DFT results

According to rev-vdW-DF2, CH₃OH/ZrSi₂(021) (c < a < b setting, Si-terminated) has a shortest O–Zr bond length between adsorbate and surface of 2.34 Å, a d(C–H) in the adsorbate of 1.10 Å, a d(C–O) in the adsorbate of 1.44 Å and a d(O–H) in the adsorbate of 0.98 Å.